DFT results

GGA-PBEsol run on NaRbTeSe (P3m1) (remark: doubtful: the gap is so narrow that the bands may be crossed or inverted) finished: calculated smallest direct gap = 0.896 eV